monoclinic hafnium(IV) oxide, Ba replacing Hf neighboring W replacing Hf, charge -1, spin 1/2, about C1 symmetry, nucleus: Hf with 7 O at 2.04 to 2.30 Å, 3.4 Å from the atom with the most spin / DD-PBE0 on HSE06 geometries (remark: hardly checked against measurements for such a metal; the isotropic part lacks core polarization) / isotropic component of the ¹⁷⁷Hf hyperfine tensor 26.2 MHz / ¹⁷⁷Hf anisotropic hyperfine parameter b (A∥ = a + 2b) 1.08 MHz